Simulation summary

transition-state theory on rev-vdW-DF2//r2SCAN+rVV10 predicts that the reaction O-[C8H11O2Si]* + HfCl4 → O-HfCl3* + [C8H11O2Si]Cl at a full inhibitor layer of trimethoxy(phenyl)silane (bound by SiPh(OMe)3 + H* → SiC8H11O2* + CH4O; 2.1 per nm²), less one molecule per cell, on amorphous SiO2 with 4.1 OH/nm² (1.45 nm² slab cell, gas phase at 10 Pa) (remark: not checked against measurements; one patch of a glass that a learned potential made; the reference layer relaxed to a lower form; the slab has a lower form; with estimated vibrations) has a log10(r_net / s⁻¹) per site at 150 °C, competing reactions neglected of -13.8, a log10(r_net / s⁻¹) per site at 250 °C, competing reactions neglected of -11.0 and a log10(r_net / s⁻¹) per site at 350 °C, competing reactions neglected of -9.3.
transition-state theory on optB88-vdW//r2SCAN+rVV10 predicts that the reaction MoO2Br* + H2 → MoHO2* + HBr on N-MoO2Br* on amorphous Si3N4 (4.3 NH2 nm⁻², 4.3 NH nm⁻²) formed from MoO2Br2 and N-H* by HBr elimination (1.16 nm² slab cell, gas phase at 10 Pa) (remark: not checked against measurements; its edge-sharing tetrahedra may be unusually reactive; one patch of a glass that a learned potential made; the adsorbed by-product has given its proton to another atom; the precursor's own reaction is doubtful; the slab has a lower form) has a log10(r_net / s⁻¹) per site at 150 °C, competing reactions neglected of -12.2, a log10(r_net / s⁻¹) per site at 250 °C, competing reactions neglected of -9.4, a log10(r_net / s⁻¹) per site at 350 °C, competing reactions neglected of -7.5 and a log10(r_net / s⁻¹) per site at 450 °C, competing reactions neglected of -6.2.
transition-state theory on HSE06-D3(BJ)//r2SCAN+rVV10 gives the reaction O-H* + HfCl4 → O-HfCl3* + HCl at a full inhibitor layer of iodoethane (bound by EtI → C2H5* + I*; 1.7 per nm²), less one molecule per cell, on amorphous HfO2 with 6.7 OH/nm² (1.19 nm² slab cell, gas phase at 10 Pa) (remark: not checked against measurements; one patch of a glass that a learned potential made; with estimated vibrations) a log10(r_net / s⁻¹) per site at 150 °C, competing reactions neglected of -5.1, a log10(r_net / s⁻¹) per site at 250 °C, competing reactions neglected of -1.6 and a log10(r_net / s⁻¹) per site at 350 °C, competing reactions neglected of 0.7.
transition-state theory on rev-vdW-DF2//r2SCAN+rVV10 predicts that the reaction Hf(NMe2)4 → C8H23HfN4* + H* (by C-H scission; Hf(NMe2)4 = tetrakis(dimethylamido)hafnium) at a full inhibitor layer of bis(dimethylamino)dimethylsilane (bound by SiMe2(NMe2)2 → SiC6H17N2* + ½ H2; 1.9 per nm²), less one molecule per cell, on bare (0001) face of ruthenium (1.57 nm² slab cell, gas phase at 10 Pa) (remark: not checked against measurements; an unconfirmed saddle; assumes that the H is carried off; with estimated vibrations) has a log10(r_net / s⁻¹) per site at 150 °C, competing reactions neglected of -2.0, a log10(r_net / s⁻¹) per site at 250 °C, competing reactions neglected of -2.9 and a log10(r_net / s⁻¹) per site at 350 °C, competing reactions neglected of -3.5.
transition-state theory on ωB97M-V//r2SCAN+rVV10 predicts that the reaction Mo(cht)(CO)3 → Mo(cht)(CO)2* + CO (Mo(cht)(CO)3 = tricarbonyl(cycloheptatriene)molybdenum) on amorphous Al2O3 with 7.2 OH per nm² (1.11 nm² cell, gas at 10 Pa) (remark: r2SCAN+rVV10 missed its lab check on sticking probabilities; one patch of a glass that a learned potential made; the slab has a lower form) has a log10(r_net / s⁻¹) per site at 150 °C, competing reactions neglected of -5.2, a log10(r_net / s⁻¹) per site at 250 °C, competing reactions neglected of -4.6, a log10(r_net / s⁻¹) per site at 350 °C, competing reactions neglected of -4.2 and a log10(r_net / s⁻¹) per site at 450 °C, competing reactions neglected of -3.9.
transition-state theory on rev-vdW-DF2//r2SCAN+rVV10 predicts that the reaction AlCl3 → AlCl2* + Cl* at a full inhibitor layer of butanethiol (bound by BuSH → C4H9* + S* + ½ H2; 2.7 per nm²) on bare W(110) (1.48 nm² cell, gas at 10 Pa) (remark: not checked against measurements; an unconfirmed saddle; the inhibitors move aside, over an unknown barrier; the product can fall back, so it assumes a further step that takes 1 s; with estimated vibrations) has a log10(r_net / s⁻¹) per site at 150 °C, competing reactions neglected of 0.5, a log10(r_net / s⁻¹) per site at 250 °C, competing reactions neglected of 0.4 and a log10(r_net / s⁻¹) per site at 350 °C, competing reactions neglected of 0.2.
transition-state theory on rev-vdW-DF2//r2SCAN+rVV10 predicts that the reaction [C4H10N]* + MoO2Cl2 → Cl* + [C4H10N]MoO2Cl* at a full inhibitor layer of butylamine (bound by BuNH2 → C4H10N* + ½ H2; 5.6 per nm²) on bare TiN(100) (1.78 nm² cell, gas at 10 Pa) (remark: not checked against measurements; from a constrained structure, not a true saddle; the top may be a constrained point on the way into the layer; with estimated vibrations) has a log10(r_net / s⁻¹) per site at 250 °C, competing reactions neglected of -2.4, a log10(r_net / s⁻¹) per site at 400 °C, competing reactions neglected of -1.9 and a log10(r_net / s⁻¹) per site at 550 °C, competing reactions neglected of -1.6.
transition-state theory on r2SCAN+rVV10 predicts that the reaction MoCl5 → MoCl4* + Cl* at a full inhibitor layer of butylphosphonic acid (bound by BuPO3H2 → PC4H10O3* + ½ H2; 5.4 per nm²), less one molecule per cell, on bare Cu(111) (1.48 nm² cell, gas at 10 Pa) (remark: not checked against measurements; each molecule is taken to wait as the bound ion; from a constrained structure, not a true saddle; the adsorbed precursor is ionized, so this holds only at about one per cell; the inhibitors move aside, over an unknown barrier; the product can fall back, so it assumes a further step that takes 1 s; the reference layer relaxed to a lower form; the top may be a constrained point on the way into the layer; with estimated vibrations) has a log10(r_net / s⁻¹) per site at 250 °C, competing reactions neglected of -0.1, a log10(r_net / s⁻¹) per site at 400 °C, competing reactions neglected of -0.7 and a log10(r_net / s⁻¹) per site at 550 °C, competing reactions neglected of -3.0.